NaAg2BiO4 [P4/nmm]; r2SCAN; average atomic basin volume of sodium from Bader analysis 8.9 Å3; average atomic basin volume of silver from Bader analysis 18.1 Å3; average atomic basin volume of bismuth from Bader analysis 20.4 Å3; average atomic basin volume of oxygen from Bader analysis 14.4 Å3
Ta2VSe2S4 [Cm]; r2SCAN+rVV10; centroid of the occupied S 3p PDOS (E_VBM = 0) -3.03 eV
ordered TiIn0.75Ga0.25 [P4/mmm]; r2SCAN; incompressibility 103 GPa
C32H32ClN4O4Ru2 [I-4]; r2SCAN+rVV10; conduction-band density-of-states effective mass 13 m_e; 300 K effective density of conduction-band states N_C 1.2e+21 cm⁻³; E(next same-spin CB) − E(lowest CB) 0.13 eV; valence-band density-of-states effective mass 13 m_e; VB effective density of states at room temperature 1.2e+21 cm⁻³; splitting between the top valence band and the next same-spin band 0.32 eV